Calculated properties

Task: estimate the hybrid DFT (HSE06) result for hexagonal NaTl (sodium thallide) (P63/mmc, No. 194) (r2SCAN-relaxed structure).
Answer: Sharvin conductance per unit area through the (0001) plane 0.0535 ×10¹⁵ S/m², Sharvin conductance per unit area through the (10-10) plane 0.166 ×10¹⁵ S/m², Sharvin conductance per unit area through the (11-20) plane 0.172 ×10¹⁵ S/m² and Sharvin conductance per unit area through the (10-11) plane 0.154 ×10¹⁵ S/m²

Task: estimate the LAK result for orthorhombic NiTiGe (Pnma, No. 62) (r2SCAN-relaxed structure, b < a < c).
Answer: Sharvin conductance per unit area through the (001) plane 0.0557 ×10¹⁵ S/m², Sharvin conductance per unit area through the (100) plane 0.0430 ×10¹⁵ S/m², Sharvin conductance per unit area through the (010) plane 0.0772 ×10¹⁵ S/m², Sharvin conductance per unit area through the (110) plane 0.0718 ×10¹⁵ S/m², Sharvin conductance per unit area through the (101) plane 0.0506 ×10¹⁵ S/m² and Sharvin conductance per unit area through the (011) plane 0.0739 ×10¹⁵ S/m²

Q: What does hybrid DFT (HSE06) give for orthorhombic NiSc3C4 (Immm, No. 71) (crystal structure from r²SCAN, cell edges a, b, c in order of increasing length)?
A: The Sharvin conductance per unit area through the (111) plane is 0.278 ×10¹⁵ S/m².

Q: What does hybrid DFT (HSE06) give for orthorhombic IrYGe2 (Immm, No. 71) (crystal structure from r²SCAN, cell edges a, b, c in order of increasing length)?
A: The Sharvin conductance per unit area through the (111) plane is 0.391 ×10¹⁵ S/m².

Q: What does r²SCAN + SOC give for hexagonal RhY2Si3 (P63/mmc, No. 194) (r2SCAN-relaxed structure)?
A: The Sharvin conductance per unit area through the (0001) plane is 0.262 ×10¹⁵ S/m², the Sharvin conductance per unit area through the (10-10) plane is 0.226 ×10¹⁵ S/m², the Sharvin conductance per unit area through the (11-20) plane is 0.224 ×10¹⁵ S/m² and the Sharvin conductance per unit area through the (10-11) plane is 0.251 ×10¹⁵ S/m².

Q: What does DFT-PBEsol give for Pt2Mo-type Ni2V (crystal structure from r²SCAN, cell edges a, b, c in order of increasing length)?
A: The Sharvin conductance per unit area through the (111) plane is 1.34 ×10¹⁵ S/m².

Q: What does DFT-PBEsol give for LuNiBC (P4/nmm) (r2SCAN structure)?
A: The Sharvin conductance per unit area through the (001) plane is 0.376 ×10¹⁵ S/m², the Sharvin conductance per unit area through the (100) plane is 0.311 ×10¹⁵ S/m², the Sharvin conductance per unit area through the (110) plane is 0.333 ×10¹⁵ S/m², the Sharvin conductance per unit area through the (101) plane is 0.330 ×10¹⁵ S/m² and the Sharvin conductance per unit area through the (111) plane is 0.338 ×10¹⁵ S/m².

Task: estimate the hybrid DFT (HSE06) result for NiAs-type SnIr (r2SCAN-relaxed structure).
Answer: Sharvin conductance per unit area through the (0001) plane 0.579 ×10¹⁵ S/m², Sharvin conductance per unit area through the (10-10) plane 0.724 ×10¹⁵ S/m², Sharvin conductance per unit area through the (11-20) plane 0.712 ×10¹⁵ S/m² and Sharvin conductance per unit area through the (10-11) plane 0.674 ×10¹⁵ S/m²

Q: What does hybrid DFT (HSE06) give for orthorhombic PdBa2 (Pnma, No. 62) (r2SCAN-relaxed structure, b < a < c)?
A: The Sharvin conductance per unit area through the (111) plane is 0.224 ×10¹⁵ S/m².

Task: estimate the r²SCAN + SOC result for hexagonal CuSr (P63/mmc, No. 194) (r2SCAN-relaxed structure) (remark: without dispersion, so weakly bound layers or chains may lie too far apart).
Answer: Sharvin conductance per unit area through the (0001) plane 0.336 ×10¹⁵ S/m², Sharvin conductance per unit area through the (10-10) plane 0.365 ×10¹⁵ S/m², Sharvin conductance per unit area through the (11-20) plane 0.363 ×10¹⁵ S/m² and Sharvin conductance per unit area through the (10-11) plane 0.372 ×10¹⁵ S/m²

Task: estimate the r²SCAN + SOC result for tetragonal CdHg2 (I4/mmm, No. 139) (r2SCAN-relaxed structure) (remark: the lattice has imaginary phonons at 295 K in one or more functionals).
Answer: Sharvin conductance per unit area through the (001) plane 0.662 ×10¹⁵ S/m², Sharvin conductance per unit area through the (100) plane 0.566 ×10¹⁵ S/m², Sharvin conductance per unit area through the (110) plane 0.570 ×10¹⁵ S/m², Sharvin conductance per unit area through the (101) plane 0.612 ×10¹⁵ S/m² and Sharvin conductance per unit area through the (111) plane 0.596 ×10¹⁵ S/m²

Task: estimate the DFT-PBEsol result for CeMg2Si2-type Pd2BaAs2 (r2SCAN-relaxed structure).
Answer: Sharvin conductance per unit area through the (001) plane 0.293 ×10¹⁵ S/m², Sharvin conductance per unit area through the (100) plane 0.336 ×10¹⁵ S/m², Sharvin conductance per unit area through the (110) plane 0.410 ×10¹⁵ S/m², Sharvin conductance per unit area through the (101) plane 0.348 ×10¹⁵ S/m² and Sharvin conductance per unit area through the (111) plane 0.385 ×10¹⁵ S/m²